Crystal & Case & Theory & Remark & Infrared intensity (per cell, field normal to the surface) [km/mol] \\
\hline
amorphous Si3N4 with 4.3 NH2 and 4.3 NH per nm² & band of the C-H stretch of CH3 bonded to N (the 2nd highest in wavenumber of 3 such; one mode per cell) at the reacting site after the step N-H* + Hf(NMe2)4 → N-Hf(NMe2)3* + HNMe2, 1.2 nm² cell & rev-vdW-DF2 & not checked against measurements; one small patch, and a learned potential made the glass; the product may have lower forms & 0.9 \\
Si(100)-(2×1), with one H on each dimer atom & band of the rock of CH3 bonded to O (mixed with the O-C stretch of CH3 bonded to O; 7 modes per cell) at the reacting site after the step Si-H* + Hf(OMe)4 → Si-Hf(OMe)3* + MeOH, 1.2 nm² cell & PBEsol & not checked against measurements; the product may have lower forms & 2.8 \\